Simulation summary

| formula | space group | case | functional | remark | result |
|---|---|---|---|---|---|
| Li interstitial in a-Sc₂O₃ | - | E_F at midgap | DFT-r2SCAN | not checked against measurements; a learned potential made the glass | charge state with the lowest formation energy 1 e |
| amorphous In-Ga-Zn oxide (In:Ga:Zn = 2:1:1) | - | In atom (bonded to 5 O and 1 H; to 5 O without the defect; 2.24 Å from the defect) at an O vacancy holding one H (charge -1; as H on metal; the missing O was bonded to 3 In and 1 Zn; nearest metals Zn at 1.9 Å, In at 2.2 Å, In at 2.2 Å, In at 2.8 Å and Zn at 3.5 Å) | DFT-r2SCAN | not checked against measurements; a learned potential made the glass; it may ionize in a larger cell; metals trap two of the electrons, and in HSE06 such forms are almost never as stable as charge +1; without the cell's charged background, about 0.2 eV higher per unit of positive charge; with the core hole its sign may differ | initial-state ΔBE(In 1s) vs. the In mean in the defect-free film -0.04 eV; initial-state contribution to the In 1s binding energy shift, referenced to the same atom with no defect present -0.14 eV |
| dissociative ionization of gaseous B(GeH₃)Cl₂ by electron impact to give BCl₂ + GeH₃⁺ + 2 e⁻ | - | - | CCSD(T)//ωB97X-D3(BJ) | not checked against measurements | reaction threshold energy from thermochemistry at 0 K 11.46 eV |
| rhombohedral indium gallium zinc oxide | No. 160 | gallium-site iron (Fe(Ga)), ordered supercell, q = 0, 5 unpaired spins | DFT-r2SCAN | - | minimum principal value of the onsite force-constant tensor Φ_ii of the iron atom 15.1 eV/Å²; middle eigenvalue of the on-site force-constant matrix of Fe 19.5 eV/Å²; largest eigenvalue of the on-site force-constant matrix of Fe 19.5 eV/Å² |
| cubic InPd | No. 221 | r²SCAN geometry | r2SCAN + SOC | - | resistivity–mean free path product, constant-λ approximation 9.06 ×10⁻¹⁶ Ω m² |
| step in which adsorbed HCOOH and adsorbed Cl react to give adsorbed HCOO and adsorbed HCl on Co(0001) | - | - | harmonic transition-state theory on RPBE//rev-vdW-DF2 | - | log10 of the forward reaction rate per site in s⁻¹ at unit coverages and 200 °C 5.0; log10 of the forward reaction rate per site in s⁻¹ at unit coverages and 300 °C 6.7; log10 of the forward reaction rate per site in s⁻¹ at unit coverages and 400 °C 8.0; log10 k_b (s⁻¹ per site, unit coverages) at 300 °C 13.1 |
| NiAs-type CuSn | P63/mmc | r2SCAN structure | r2SCAN + SOC + Boltzmann transport with a constant mean free path | the same calculation in r2SCAN missed its lab check | initial slope dρ_H/dB of the ordinary Hall resistivity for B ∥ a at 295 K (negative if electron-like) -0.422 ×10⁻¹⁰ m³/C; ordinary weak-field Hall coefficient at 295 K with the field along the c axis (negative for electron-like carriers) -0.971 ×10⁻¹⁰ m³/C; directional mean of the ordinary Hall coefficient for ω_cτ ≪ 1 at 295 K (R_H < 0 for electrons) -0.605 ×10⁻¹⁰ m³/C |
| gaseous SiCl3(NHMe)⁺ | - | doublet, cation of: trichloro(methylamino)silane | ωB97X-D3(BJ) | - | charge on the Si atom from Hirshfeld population analysis (HPA) 0.44 e; Hirshfeld partial charge on each chlorine atom 0.01 e; Hirshfeld charge on the methylamido ligand 0.53 e; Hirshfeld spin population on the Si atom 0.04; Hirshfeld spin on each Cl 0.03; Hirshfeld spin population on the methylamido ligand 0.91 |
| HCHO adsorbed on hydroxylated monoclinic ZrO2(-111), with 4.5 bridging OH per nm² | - | coverage 0.75 per nm², intact | r2SCAN+rVV10 | a bond of the surface opens | net Bader charge of the adsorbate -0.14 e; vacuum level shift upon adsorption -0.09 eV |
| clean Si0.75Ge0.25(001)-2×1 | - | band of the symmetric Ge-H stretch of GeH3 bonded to Si (one mode per cell) at the reacting site after the step GeH4(g) → GeH3* + H* (at the two atoms of one dimer (bare Si and bare Si)), 2.4 nm² surface cell | DFT-PBEsol | not checked against measurements; the product may have lower forms | IR intensity per cell with the field normal to the surface 11 km/mol |
| H-terminated Si(100)-(2×1) (initially one H per dimer atom) with 3.4 H atoms per nm² replaced by Cl | - | recoil ejection of Cl from the surface, outward normal impulse on an outermost chlorine atom bound to 1 surface silicon atom, 1.18 nm² simulation cell at 0 K | DFT-r2SCAN | on a coarse k-mesh that may miss the band edges | calculated energy gap of the slab prior to the recoil event 1.63 eV |
| antipolar orthorhombic (Pbca) HfO2 with Fe on 18.8% of the cation sites and compensating vacancies on 4.69% of the O sites | - | stress-free, one quasi-random Hf26Fe6O61 cell | DFT (LDA) | not checked against measurements | total energy difference with respect to the polar Pca2_1 polymorph -11.2 meV per formula unit |
| Al(N(CH3)2)2I adsorbed on Al-terminated θ-CuAl2(001) | - | - | rev-vdW-DF2 | - | ΔZPVE on adsorption 0.06 eV; ΔΦ upon adsorption (1 adsorbate per 1.46 nm²) -0.16 eV; highest unscaled harmonic adsorbate frequency ω_max 3030 1/cm |
| Mo3Si | Pm-3n | Si vacancy | r2SCAN + dilute-defect thermodynamics with r2SCAN vibrations | this method missed its lab check on diffusion in compounds | log10 c_eq (per lattice site) at 400 °C, stoichiometric composition -22.1; log10 c_eq (per lattice site) at 400 °C, Mo-rich by 0.2 at.% -14.6; log10 c_eq (per lattice site) at 400 °C, Si-rich by 0.2 at.% -29.5 |
| the reaction BH3* → BH2* + H* on Mo(110) precovered with 2.9 (CH3)3CN per nm² | - | 1.75 nm² cell | optB88-vdW//rev-vdW-DF2 | the same calculation in rev-vdW-DF2 missed its lab check on clean surfaces' barriers; the barrier may be too high, as the path starts above the reactants' lowest state; any barrier to entering the layer is left out | saddle-point energy with respect to the gaseous reactant -2.28 eV |
| β-Si3N4 | P63/m | interstitial Ta, charge +1, spin 1, about S6 symmetry, nucleus: N with 3 Si at 1.76 to 1.77 Å and 1 Ta at 2.41 Å, 2.41 Å from the atom with the most spin, mean of 6 alike | DD-PBE0 on HSE06 geometries | - | ¹⁴N isotropic hyperfine coupling constant -0.67 MHz; ¹⁴N anisotropic hyperfine constant b (A∥ = a + 2b) -0.17 MHz; ¹⁴N quadrupole coupling constant e²qQ/h -1.31 MHz; net spin within the atom's Voronoi cell 0.027 electrons |
| initially bare NiAl(110), after adsorbing 8.7 F per nm² | - | 0.92 nm² cell | r2SCAN+rVV10 | a rebuilt layer, which a real surface needn't reach; from a provisional projection | pre-modification mean ICOHP of the back bonds to Ni that survive, at surface Al that becomes bonded to 1 added F -1.32 eV; average Al-Ni back-bond ICOHP after surface modification (unbroken bonds, surface Al with 1 added F) -1.80 eV |
| the gas-phase reaction WOCl4(PH3) → WOCl4 + PH3 | - | - | PBE0-D3(BJ) | this method missed its lab check | DH_298 (bond dissociation enthalpy) 46.3 kJ/mol; reaction entropy ΔS_r (298 K, 1 bar) 147 J/(mol K) |
| a-GeS₂ | - | reaction Ge-S + HF → Ge-F + H-S of one molecule with one Ge-S bond, single reaction site picked for a low TS: breaking bond 2.25 Å, first shell of attacked Ge 4 S, first shell of leaving S 2 Ge, angle at leaving atom 104° | transition-state theory on r2SCAN+rVV10 | not checked against measurements; a learned potential made the glass; other bonds change too; the highest of 2 saddles; rough, as the saddle's unstable mode wasn't resolved; includes a lasting rearrangement of the glass; a higher saddle may lie on the way; no tunnelling or back reaction | log10 of the reaction rate per bond in s⁻¹ at 400 °C, in equilibrium with the gas at 1 bar 6.0; log10 of the reaction rate per bond in s⁻¹ at 900 °C, in equilibrium with the gas at 1 bar 6.3 |
| orthorhombic In₄IrSr | No. 51 | r2SCAN-relaxed structure, b < c < a | r2SCAN + SOC | - | Sharvin conductance per unit area through the (001) plane 0.193 ×10¹⁵ S/m²; Sharvin conductance per unit area through the (100) plane 0.173 ×10¹⁵ S/m²; Sharvin conductance per unit area through the (010) plane 0.290 ×10¹⁵ S/m²; Sharvin conductance per unit area through the (110) plane 0.279 ×10¹⁵ S/m²; Sharvin conductance per unit area through the (101) plane 0.194 ×10¹⁵ S/m²; Sharvin conductance per unit area through the (011) plane 0.280 ×10¹⁵ S/m² |
| the gas-phase dissociative ionization e⁻ + InCl2(StBu) → InCl(StBu)⁺ + Cl + 2 e⁻ | - | - | ωB97M-V//ωB97X-D3(BJ) | not checked against measurements | reaction threshold energy from thermochemistry at 0 K 10.88 eV |
| dimerized Ge(100)-(2×1) with one terminal Ge-Br bond per dimer atom | - | etch step (*Ge)2(*GeBr)GeBr + HBr(g) → (*Ge)(*GeBr)GeBr2 + *GeH (HBr breaking the Ge-Ge back bond), cell area 1.28 nm² | HSE06-D3(BJ)//r2SCAN+rVV10 | not checked against measurements | pre-reaction adsorption energy (negative = favorable) -0.23 eV; reaction energy from separated reactants to product 0.48 eV |
| (0001)-oriented α-Al₂O₃ with its surface hydroxylated to 15.3 bridging OH per nm² | - | I atom (no bond to the surface; accepting 3 H bonds from O) of reacted HI (split into I (with no bond to the surface) and H (on O)), coverage = 0.73/nm2 | PBEsol ΔSCF on r2SCAN+rVV10 geometries | its lab check passed, but had no case like this; other products may be lower | iodine 3d5/2 ionisation energy referred to the adsorbate-free surface's vacuum level after calibration against a single measured line 622.77 eV |
| polar o-ZrO₂ with 6.25% of the cations replaced by La, placed by filling adjacent cation planes normal to its b axis in turn, and 1.56% of the O sites vacant for compensation | - | zero stress, Zr₃₀La₂O₆₃ supercell, single domain, axis 1 ∥ long axis, axis 3 ∥ P (fluorite reference) | DFT-r2SCAN | not checked against measurements | C44 81 GPa; C55 70 GPa; C66 102 GPa |
| gaseous TaS2 | - | name: tantalum disulfide | B2GP-PLYP-D3(BJ)//ωB97X-D3(BJ) | not checked against measurements | ionisation energy (vertical) 8.12 eV; adiabatic IE 8.12 eV; EA_vert 2.14 eV; adiabatic electron affinity E_ea 2.18 eV; first VDE of the corresponding monoanion 2.39 eV |
| the gas-phase ion-pair formation e⁻ + NbF5(PH3) → NbF5⁻ + PH3⁺ + e⁻ | - | - | PBE0-D3(BJ)//ωB97X-D3(BJ) | not checked against measurements | reaction threshold energy from thermochemistry at 0 K 8.41 eV |
| Si2Cl6 adsorbed on bare InP(110) | - | coverage 0.68 per nm², reacted: split into Si2Cl5 (on P) and Cl (on In), 1 Si-Cl bond opened | HSE06-D3//r2SCAN+rVV10 | the same calculation in r2SCAN+rVV10 missed its lab check; other products may be lower | reactive adsorption energy from the gas (negative if exothermic) -2.09 eV |
| cubic cobalt disilicide | No. 225 | free-standing 0.6 nm diameter [100] nanowire, 12 atoms per unit cell, composition Co₄Si₈ | PBEsol on rescaled r2SCAN geometries | this method missed its lab check on elements' work functions; partly reconstructed from the ideal cut | workfunction ϕ 4.42 eV |
| amorphous InZnO_x (In/Zn = 2/1) | - | O atom (neighbours In at 2.07 Å (which has 5 O), In at 2.07 Å (4 O), In at 2.25 Å (5 O); 2.17 Å from the defect) at an O vacancy holding one H (charge 0; as H on metal; the missing O was bonded to 4 In; nearest metals In at 2.0 Å, In at 2.2 Å, In at 2.2 Å, In at 2.7 Å and Zn at 3.6 Å) | LAK on r2SCAN geometries | not checked against measurements; a learned potential made the glass; it may ionize in a larger cell; this form is never the stable one in HSE06 | ¹⁷O a_iso -66.4 MHz; ¹⁷O hyperfine principal value (smallest in magnitude) -52.4 MHz; principal ¹⁷O hyperfine coupling constant of intermediate magnitude -53.1 MHz; principal ¹⁷O hyperfine coupling constant of largest magnitude -93.8 MHz |
| gas-phase ion-pair formation e⁻ + AsH(NHMe)2 → As(NHMe)2⁺ + H⁻ + e⁻ | - | - | ωB97M-V//ωB97X-D3(BJ) | not checked against measurements | reaction threshold energy from thermochemistry at 0 K 8.03 eV |
| amorphous InZnO_x (In/Zn = 1/5) | - | O atom (bonded to 1 In and 3 Zn at 1.91 to 2.16 Å), sample 2, generated by quenching, no defect introduced | LAK on r2SCAN geometries | such values missed their lab check; a learned potential made the glass | C_Q(¹⁷O) -1.55 MHz |
| graphite(0001) surface | - | one impact of a neutral 14 eV Ar atom, angle to normal: 45°, impact parameters: 1.42 Å and 0.43 Å (two top-layer C atoms), slab temperature: 0 K, depth origin: topmost host atom, positive downward | r2SCAN molecular dynamics | one trajectory, not a mean | net potential-energy increase ΔE_p after 47.4 fs 4.82 eV; net potential-energy increase ΔE_p after 59.7 fs 4.75 eV; net potential-energy increase ΔE_p after 71.8 fs 4.40 eV; net potential-energy increase ΔE_p after 83.9 fs 4.10 eV; net potential-energy increase ΔE_p after 107.9 fs 4.68 eV; net potential-energy increase ΔE_p after 119.9 fs 4.44 eV |